First-principles data

1. LaLuCu2O2Te2 (P4mm, No. 99): HSE calculated bandgap energy 1.94 eV
2. Hf3ZrTi2Au3Cu3 (Cmm2, No. 35): HISS calculated bandgap energy 0.00 eV
3. titanium tungsten molybdenum silicide TiWMo2Si8 (Pmmm, No. 47): r²SCAN+SOC calculated bandgap energy 0.00 eV
4. cesium potassium lead oxide CsKPb2O3 (C2, No. 5): DFT-LDA calculated bandgap energy 1.56 eV
5. SnGe6Si (I-4): HSE calculated bandgap energy 0.66 eV
6. intermetallic CoNiCuAl3 (Amm2, No. 38): HSEsol calculated bandgap energy 0.00 eV
7. zirconium platinum selenide ZrPt2Se6 (P-3m1, No. 164), pressure: 8 GPa: rVV10 calculated bandgap energy 0.00 eV
8. intermetallic YScAuAg (P4mm, No. 99): HISS+SOC calculated bandgap energy 0.00 eV